Simulation summary

RPBE predicts that Nb at the Σ3 (112)[1-10] symmetric tilt grain boundary in bcc Mo (one solute atom per 0.73 nm²) (remark: only its sign in r2SCAN was checked against measurements) has a Rice-Wang change in cleavage work per impurity atom (negative when embrittling), impurity at its minimum-energy site on either cleaved surface of -0.11 eV.